When an adlayer of CO on Al/Cu-terminated θ-CuAl2(101) (cell cross-section 1.41 nm^2) is calculated with rev-vdW-DF2 (remark: not checked against measurements), the mean energy of adsorption per adsorbed species at 0.7 nm⁻² (more negative = stronger binding, zero = unbound) is -0.70 eV and the mean energy of adsorption per adsorbed species at 4.3 nm⁻² (more negative = stronger binding, zero = unbound) is -0.89 eV. We ran optB88-vdW//rev-vdW-DF2 on an adlayer of NH3 on Al-terminated D023-ZrAl3(110) (1.47 nm² cell) (remark: not checked against measurements) and found that its mean energy of adsorption per adsorbed species at 0.7 nm⁻² (more negative = stronger binding, zero = unbound) is -0.92 eV, its mean energy of adsorption per adsorbed species at 2.7 nm⁻² (more negative = stronger binding, zero = unbound) is -0.78 eV, its mean energy of adsorption per adsorbed species at 4.1 nm⁻² (more negative = stronger binding, zero = unbound) is -0.70 eV, its mean energy of adsorption per adsorbed species at 5.4 nm⁻² (more negative = stronger binding, zero = unbound) is -0.58 eV and its mean energy of adsorption per adsorbed species at 6.1 nm⁻² (more negative = stronger binding, zero = unbound) is -0.54 eV. When an adlayer of CO on Al/Cu-terminated η2-CuAl(001) (axes b < c < a) (1.23 nm² cell) is calculated with r²SCAN+rVV10//rev-vdW-DF2 (remark: not checked against measurements), the mean energy of adsorption per adsorbed species at 0.8 nm⁻² (more negative = stronger binding, zero = unbound) is -0.79 eV, the mean energy of adsorption per adsorbed species at 4.1 nm⁻² (more negative = stronger binding, zero = unbound) is -0.77 eV, the mean energy of adsorption per adsorbed species at 5.7 nm⁻² (more negative = stronger binding, zero = unbound) is -0.77 eV, the mean energy of adsorption per adsorbed species at 8.1 nm⁻² (more negative = stronger binding, zero = unbound) is -0.77 eV, the mean energy of adsorption per adsorbed species at 9.7 nm⁻² (more negative = stronger binding, zero = unbound) is -0.77 eV and the mean energy of adsorption per adsorbed species at 12.2 nm⁻² (more negative = stronger binding, zero = unbound) is -0.68 eV.